formula  space group  case  theory  distance between the V-C neighbours that the load stretches most (at 12.5% tensile strain) [Å]  distance between the V-C neighbours that the load stretches most (at 15% tensile strain) [Å]  distance between the V-C neighbours that the load stretches most (at 17.5% tensile strain) [Å]  distance between the V-C neighbours that the load stretches most (at 20% tensile strain) [Å]  distance between the V-C neighbours that the load stretches most (at 22.5% tensile strain) [Å]  distance between the V-C neighbours that the load stretches most (at 25% tensile strain) [Å]
vanadium aluminum carbide  P6₃/mmc  MAX-phase structure, in tension along [10-10], other stresses relaxed  r2SCAN  2.172  2.221  2.268  2.319  2.361  2.408